Calculated properties

formula	symmetry	case	functional	remark	result
amorphous InGaZnO4 with 6.9 OH per nm²	-	band of the symmetric Si-H stretch of SiH2 bonded to two O (one mode per cell) at the reacting site after the step O-SiH2(NEt2)* + H2O → O-SiH2(OH)* + HNEt2 (earlier: SiH2(NEt2)2 binds at O-H and loses NEt2 as HNEt2), 1.2 nm² cell	PBEsol	not checked against measurements; one small patch, and a learned potential made the glass; the product may have lower forms; rough, from few k-points	IR intensity per cell summed over both in-plane directions 380 km/mol
TiC	Fm-3m	Ge on Ti's site, rich limits set by the pure elements or spontaneous vacancies, ignoring other compounds	r²SCAN	not checked against measurements	Ge impurity formation energy in the Ti-rich limit, referenced to bulk Ge 4.99 eV; Ge impurity formation energy in the C-rich limit, referenced to bulk Ge 4.19 eV